Computed values

- Ca2Ag3USe6 (C2/m): r2SCAN+rVV10 computed smallest direct band-gap energy E_g,dir 0.94 eV, computed band gap with SOC 0.83 eV
- PbSnI₄ (C2/m, monoclinic): HSE06 computed smallest direct band-gap energy E_g,dir 2.55 eV, computed band gap with SOC 1.99 eV, computed minimum direct band gap with spin-orbit coupling 1.99 eV
- CsK2CdH5 (I4/mcm): HSE06 computed smallest direct band-gap energy E_g,dir 3.89 eV, computed band gap with SOC 3.85 eV
- CaLa₂ThN₄ (I4/mmm, tetragonal): HSE06 computed smallest direct band-gap energy E_g,dir 1.16 eV, computed band gap with SOC 0.79 eV, computed minimum direct band gap with spin-orbit coupling 0.87 eV
- PaHBrCl (R3m, rhombohedral): HSE06 computed smallest direct band-gap energy E_g,dir 0.18 eV
- TlBi₃O₄Br₂ (Amm2, orthorhombic): HSE06 computed smallest direct band-gap energy E_g,dir 2.91 eV, computed band gap with SOC 2.03 eV, computed minimum direct band gap with spin-orbit coupling 2.60 eV
- NaLi₂BP₂O₈ (P1̄, triclinic): HSE06 computed smallest direct band-gap energy E_g,dir 7.93 eV, computed band gap with SOC 7.93 eV
- ScInIrO₆ (P3̄1c, trigonal): HSE06 computed smallest direct band-gap energy E_g,dir 1.77 eV